(110)-oriented molybdenum with 3.6 × 10¹⁴ sulfur atoms/cm² added to its bare surface, recoil ejection of Mo from the surface, one trajectory following a 8.081 eV push of Mo directly away from the surface along its normal, 10 Mo-Mo and 1 Mo-S bonds holding it, 1.68 Å beneath the uppermost atom, 0.84 nm² cell at 0 K; r2SCAN molecular dynamics; normal kinetic energy of the Mo atom at 14.41 fs: 6.98 eV; normal kinetic energy of the Mo atom at 26.91 fs: 5.71 eV; normal kinetic energy of the Mo atom at 43.68 fs: 4.44 eV; normal kinetic energy of the Mo atom at 62.7 fs: 3.38 eV; normal kinetic energy of the Mo atom at 80.9 fs: 2.51 eV; normal kinetic energy of the Mo atom at 106.01 fs: 1.67 eV